Simulation summary

Crystal	Case	Method	Remark	Yttrium segregation energy with respect to the slab center (negative values favor segregation) [eV per Y]
substrate-free alpha-Al2O3 film (R-3c corundum) with (10-10) orientation and 8 layers of cations	indexed on a 4.8 × 4.8 × 13.0 Å cell, 2×1 cell, bare, doped with 1 Y for Al per 123 Å² cell, dopants in the outermost cation layer	r2SCAN on r2SCAN+rVV10 geometries	the same calculation in r2SCAN+rVV10 missed its lab check	-2.116
freestanding ZrO2 membrane with (101) faces and 6 cation layers, derived from the tetragonal P42/nmc polymorph	indexed on a 3.6 × 3.6 × 5.2 Å cell, 1×2 cell, bare, doped with 2 Y for Zr and 1 O vacancy per 91 Å² cell, dopants in the outermost cation layer	r2SCAN+rVV10	this method missed its lab check	-0.880
M-phase (P21/c) HfO2 (001) film with 6 layers of metal ions and vacuum on both sides	2×1 cell, bare, doped with 2 Y for Hf and 1 O vacancy per 53 Å² cell, dopants in the outermost cation layer	r2SCAN+rVV10	this method missed its lab check; the doped film is only metastable with the dopants in the middle	-1.151
freestanding Hf0.5Zr0.5O2 membrane with (101) faces and 6 cation layers, derived from the tetragonal P42/nmc polymorph	indexed on a 3.6 × 3.6 × 5.2 Å cell, Hf and Zr in alternate planes, bare, doped with 2 Y for Hf and 1 O vacancy per 45 Å² cell, dopants in the second cation layer	one-shot HSE06 on r2SCAN+rVV10 orbitals and geometries	the same calculation in r2SCAN+rVV10 missed its lab check; the doped film is only metastable with the dopants in the middle	-0.515